First-principles data

At the ωB97M-V//r²SCAN+rVV10 level, PhSH adsorbed on hydroxylated monoclinic ZrO2(-111), with 4.5 bridging OH per nm² (coverage 0.75 per nm², reacted: split into C6H5S (on Zr) and H (on O), 1 S-H bond opened) (remark: not checked against measurements; other products may be lower) shows a ΔE_ads, reactive, from the gas phase (exothermic < 0) of -1.58 eV. At the r²SCAN+rVV10 level, the F2 adsorption complex on clean Pt(111) (coverage 0.94 per nm², reacted: split into 2 × F (on Pt), 1 F-F bond opened) shows a change in nonlocal dispersion energy on adsorption of -0.16 eV. At the r²SCAN level, an N dangling bond (backed by three Ga) near the interface of Al2O3 on Al0.25Ga0.75N(0001) (1.0 Å into the Al0.25Ga0.75N from interface 2, the N face, (000-1), of Al0.25Ga0.75N against Al2O3, total charge 0, reaction: N• + H2 → N-H + H) (remark: one path at one site in one model; a doubtful saddle; no saddle lies above both ends; not checked against measurements) shows an ETS relative to neutral DB + H2(g) of 0.51 eV. According to scalar-relativistic CCSD(T), the H + Al system (two neutral atoms in free space) (lowest electronic state found, spin-unrestricted) (remark: unlike r2SCAN's) has a net number of unpaired spins at a separation of 0.5 Å of 0.00. At the HISS level, a regular Si-Si bond with added 2 F near the interface of Si4O5N2 on Si(001) (1.0 Å into the Si from interface 1) (remark: one site in one model; not checked against measurements) shows a reaction energy ΔE for passivation with a reservoir of F2 molecules (Fermi level in the middle of the silicon band gap, negative when exothermic) of -8.09 eV and a passivation reaction energy (negative if exothermic) from 2 HF, releasing H2 (Fermi level at mid-gap of Si) of -2.00 eV. At the r²SCAN level, tin replacing aluminum (Sn_Al) in B3 aluminium phosphide (charge +1) shows a separation between the tin atom and each of its 4 nearest phosphorus atoms of 2.50 Å and a harmonic tin–phosphorus stretch constant for the 4 closest phosphorus atoms of 7.3 eV/Å². According to optB88-vdW//rev-vdW-DF2, the reaction Rh(s) + Al(CH3)3(g) → RhAl(s) + 3/4 C(s) + 9/4 CH4(g) (remark: this method missed its lab check, putting depositions too far uphill) has a ΔEel for the reaction of -3.25 eV, a reaction free energy at 200 °C with each gas at 1 bar of -3.56 eV, a reaction free energy at 300 °C with each gas at 1 bar of -3.63 eV and a reaction free energy at 400 °C with each gas at 1 bar of -3.69 eV. According to ωB97M-V//ωB97X-D3(BJ), gaseous Hf(NEtMe)⁺ (cation of: (ethylmethylamido)hafnium) has a lowest-energy spin multiplicity of 1. According to r²SCAN-D4//ωB97X-D3(BJ), the electron-induced dipolar dissociation of gaseous InHFCl into H⁻ and InFCl⁺ (remark: not checked against measurements) has a thermochemical onset at 0 K of 10.70 eV. According to HSE06 (relaxed in HSE06) + transition-state theory with r²SCAN prefactors, interstitial H in amorphous Ga-Zn oxide (Ga:Zn = 2:1) (168-atom sample no. 6) (remark: a learned potential made the glass; the activation energy is too high, to judge by measurements; the highest saddle's energy is only estimated) has a log10 of the defect diffusion coefficient in cm²/s at 100 °C, with the Fermi level at the CBM and trapping at charge -1 of -18.7, a log10 of the defect diffusion coefficient in cm²/s at 200 °C, with the Fermi level at the CBM and trapping at charge -1 of -15.0, a log10 of the defect diffusion coefficient in cm²/s at 300 °C, with the Fermi level at the CBM and trapping at charge -1 of -12.6 and a log10 of the defect diffusion coefficient in cm²/s at 400 °C, with the Fermi level at the CBM and trapping at charge -1 of -10.9. At the GGA-PBEsol level, H interstitial at the (112)[1-10] symmetric tilt GB in θ-CuAl2 (one solute atom per 0.83 nm²) (remark: not checked against measurements; the fracture surfaces are metastable) shows a Δ(2γ_int) per solute atom in the Rice-Wang model, solute at its most stable site on either fracture surface (negative = embrittling) of -0.63 eV. At the GGA-PBEsol level, the vacancy-mediated Si self-diffusion jump in lanthanum disilicide (space group I4_1/amd, #141) (2.34 Å jump with fractional vector 0, 0, -0.17) (remark: not checked against measurements) shows a forward hop barrier of 0.32 eV. According to r²SCAN-D4//ωB97X-D3(BJ), gaseous PtI3 (name: platinum triiodide) (remark: not checked against measurements; a ground state's spin is unsure) has an AIE (cation rearranges) of 8.73 eV. According to r²SCAN + transition-state theory with r²SCAN vibrations, a single tantalum atom adsorbed on the silicon-terminated (211) face of Ta2Si in the CuAl2 structure (ideal cut) (remark: this method missed its lab check on pure metals' adatoms; its lowest form is Ta on Si's site plus Si adatom; may include the magnetism of the slab's underside; another, rearranged cut of this plane is lower; this ideal face wouldn't be stable in equilibrium) has a log10 of the defect diffusivity perpendicular to [-111] in cm²/s at 300 °C of -22.4, a log10 of the surface diffusion coefficient for mass transport times layer thickness, δD_s in cm³/s, at 100 °C across [-111] for the stoichiometric crystal of -56.9, a log10 of the surface diffusion coefficient for mass transport times layer thickness, δD_s in cm³/s, at 300 °C across [-111] for the stoichiometric crystal of -40.3 and a log10 of the surface diffusion coefficient for mass transport times layer thickness, δD_s in cm³/s, at 400 °C across [-111] for the stoichiometric crystal of -35.7. At the r²SCAN ΔSCF level, the complex formed by boron replacing silicon and oxygen at an interstitial site (B_Si–O_i) in zinc-blende Si0.5Ge0.5 (space group F-43m, #216) (an ordered alloy, charge -1, atom: O with 1 Si at 1.60 Å and 1 Ge at 1.81 Å, part of the defect) (remark: such values missed their lab check; one k-point can split like atoms by about 0.3 eV) shows an O 1s XPS chemical shift vs. interstitial O (q = 0) of -0.37 eV, an initial-state component of the O 1s XPS chemical shift, referenced to the oxygen interstitial in the 0 charge state of -0.38 eV and a final-state contribution to the O 1s core-level shift relative to interstitial O in charge state 0 of 0.01 eV. At the LAK level, interstitial F in a stack of monoclinic ZrO2(010) between TiN(001) electrodes with 5.5 more O per nm² (2.1 Å from the electrode's outer plane at interface 1, 9.2×10¹³ per cm²) (remark: one site in one model) shows a Bader electrons gained by the electrode from the defect of -0.67 and a fluorine Bader charge of -0.79 e. At the r²SCAN on rescaled RPBE geometries level, nitrogen at an interstitial site (N_i) in elemental iron (space group Im-3m, #229) (ferromagnetic, most stable site, N next to 6 Fe, N taken from N2 gas) (remark: the same calculation in RPBE missed its lab check on heats of solution; this functional tends to overestimate metals' moments) shows a heat of solution without zero-point correction of -0.31 eV and a solution energy including RPBE zero-point energy of -0.29 eV. At the PBEsol ΔSCF on HSE06 geometries level, an O atom (bonded to 3 Hf at 2.03 to 2.15 Å; 4.9 Å into the amorphous HfO2 from the interface) in a stack of HfO2 on (110)-oriented GaAs (remark: atoms' shifts narrowly missed their lab check; one small model of the interface) shows an O 1s core-level shift with respect to the mean binding energy in the a-HfO2 interior of -0.33 eV, an initial-state contribution to the O 1s core-level shift relative to the mean line inside the amorphous HfO2 of -0.37 eV and a final-state term of ΔEB(O 1s) relative to the mean line inside the a-HfO2 of 0.04 eV. At the r²SCAN level, the complex formed by carbon replacing oxygen and carbon replacing oxygen (C_O–C_O) in bixbyite indium sesquioxide (space group Ia-3, #206) (charge +4, C1 symmetry, local vibrational mode: the 4th highest of 6 found about its light atoms) (remark: further local modes may be missing) shows a mode kinetic energy fraction on the defect C closest to C of 0.52, a mode localization (kinetic energy fraction) on the defect's C atom closest to O of 0.31, a mode kinetic energy fraction on O at 1.34 Å from the defect C atom (higher value of 2 such neighbors) of 0.08, a mode kinetic energy fraction on O at 1.34 Å from the defect C atom (lower value of 2 such neighbors) of 0.07 and an angle of the motion from a ⟨100⟩ direction (for the defect's C nearest to C) of 24 degrees. At the transition-state theory on rev-vdW-DF2//r²SCAN+rVV10 (no better than guessing on published processes) level, the initial uptake of MoOF4 with no inhibitor on TiN(111), with a full layer of O in the places of the next N, and H on one O in three versus amorphous SiO2 with 4.1 OH per nm² (precursor at 10 Pa) (remark: this method missed its lab check on sticking probabilities; first steps on ideal surfaces, not a film's selectivity; one patch of a glass that a learned potential made; the slab has a lower form; this approach missed its lab check on selectivity) shows a log₁₀ of the uptake-rate ratio of oxidized TiN to SiO2 at 250 °C of 0.7, a log₁₀ of the uptake-rate ratio of oxidized TiN to SiO2 at 400 °C of 1.5 and a log₁₀ of the uptake-rate ratio of oxidized TiN to SiO2 at 550 °C of 2.0. According to DD-RSH-CAM, germanium at a substitutional site (Ge_Si) in diamond cubic elemental silicon has an only thermodynamically stable charge state of 0.00 e. At the r²SCAN ΔSCF on r²SCAN+rVV10 geometries level, a surface In atom (bonded to 4 O, and to 2 F of the adsorbate; 1.3 Å below the adsorbate-free surface's top heavy atom) beside intact adsorbed WF6 on amorphous InGaZnO4 with a surface OH density of 6.9 nm⁻² (coverage 0.86 per nm²) (remark: its lab check passed, but had no case like this; one small patch, and a learned potential made the glass; the surface is metastable, as it has a lower form; its calibration, in a metal, may not carry over; a bond of the surface opens) shows an In 3d5/2 binding energy (referenced to the vacuum level of the adsorbate-free surface, calibrated to one measured line) of 449.77 eV. According to optB88-vdW//r²SCAN+rVV10, the reaction MoO2Cl2 → MoO2Cl* + Cl* at a full inhibitor layer of 3-hexyne (bound by hexyne → C6H9* + ½ H2; 3.2 per nm²) on bare Ru(0001) (1.57 nm² cell) (remark: not checked against measurements) has an energy of the adsorbed products relative to the separated reactants of 0.18 eV. According to r²SCAN+rVV10, a free-standing HfO2 slab (parent phase: monoclinic P21/c, orientation: (-101), cation layers: 8) (with 1 HCl taken up on each face per 35 Å² cell) (remark: not checked against measurements; sensitive to the arrangement of H; the k-mesh can miss a band edge) has a bulk-referenced electron affinity (average of the two surfaces) of 3.58 eV. According to CCSD(T)//ωB97X-D3(BJ), the gas-phase DEA reaction AsF3 + e⁻ → AsF2 + F⁻ (remark: not checked against measurements) has a thermochemical onset at 0 K of 1.69 eV. According to transition-state theory on optB88-vdW//r²SCAN+rVV10, MoCl5 adsorbed on a full inhibitor layer of bis(dimethylamino)dimethylsilane (bound by SiMe2(NMe2)2 → SiC4H12N* + C2H6N*; 1.1 per nm²) on clean TiN(100) surface (1.78 nm² cell, gas at 10 Pa) (remark: not checked against measurements; with estimated vibrations) has a lg θeq for molecular adsorption at 400 °C, with no reactions considered of 0.0. At the transition-state theory on optB88-vdW//r²SCAN+rVV10 level, the reaction [C2H3O2]* + Ru(dmbd)(CO)3 → [C2H3O2]Ru(dmbd)(CO)2* + CO (Ru(dmbd)(CO)3 = tricarbonyl(2,3-dimethylbutadiene)ruthenium) at a full inhibitor layer of acetic acid (bound by AcOH + NH2* → C2H3O2* + NH3; 4.3 per nm²) on amorphous Si3N4, surface groups: 4.3 NH2/nm² + 4.3 NH/nm² (1.16 nm² cell, gas at 10 Pa) (remark: not checked against measurements; from a constrained structure, not a true saddle; its edge-sharing tetrahedra may be unusually reactive; one patch of a glass that a learned potential made; the slab has a lower form; the true top may be higher; with estimated vibrations) shows a log10(k/s⁻¹) from the adsorbed state at 250 °C of -7.4. According to r²SCAN, fluorine replacing oxygen (F_O) in ordered Hf0.5Zr0.5O2 (space group Pc, #7) (polar orthorhombic phase, Hf and Zr in alternate (001) planes, charge +1, at a 3-fold site of O, C1 symmetry) has a minimum F-Hf bond distance at the defect site of 2.141 Å and a net μ_spin of 0 μ_B. According to TASK on r²SCAN geometries, O-site-doped ZnO (P63mc, [I]/([I]+[O]) = 2.78%, N_I = 1.2×10²¹ cm⁻³) (periodic array of neutral dopants, at the undoped r2SCAN lattice, no spin-orbit coupling) (remark: not checked against measurements) has an electron–dopant scattering potential (rms matrix element × cell volume) for states 0.60 Å⁻¹ apart and 1.05 eV from the band edge of 100 eV Å³. According to scalar-relativistic r²SCAN, an isolated pair of neutral Kr and Ru atoms (lowest electronic state found) has a highest occupied molecular orbital (HOMO) energy at r = 2.4 Å of -3.98 eV, a highest occupied molecular orbital (HOMO) energy at r = 2.6 Å of -4.21 eV, a highest occupied molecular orbital (HOMO) energy at r = 2.8 Å of -4.21 eV, a highest occupied molecular orbital (HOMO) energy at r = 3 Å of -4.20 eV and a highest occupied molecular orbital (HOMO) energy at r = 3.25 Å of -4.22 eV. According to r²SCAN+rVV10//rev-vdW-DF2, the reaction Ti(CH3NCH2)(N(CH3)2)2(Cp)* → Ti(N(CH3)2)2(Cp)* + CH3NCH2* on Si-terminated C49-TiSi2(021) (axes a < c < b) (remark: this method puts whole depositions too far uphill) has a surface reaction energy ΔE, each adsorbate in its own cell of -1.00 eV. According to r²SCAN, antimony-doped ZrO2, antipolar orthorhombic phase (Pbca), 6.25% of cation sites doped, 1.56% of oxygen sites vacant as compensation (stress-free, one quasi-random Zr30Sb2O63 cell) (remark: not checked against measurements) has an energy difference from the polar Pca2_1 phase, E − E(Pca2_1) of 1.5 meV per formula unit.